monoclinic ordered Cs<sub>1.5</sub>Rb<sub>0.5</sub>LiP (Pm) by rev-vdW-DF2 -> calculated bandgap energy 0.85 eV
monoclinic BiBrSe (P2<sub>1</sub>/m), under +2.25% shear between [010] and [100] by LDA -> E(ε) − E(0) 0.348 meV/atom, shear stress 0.162 GPa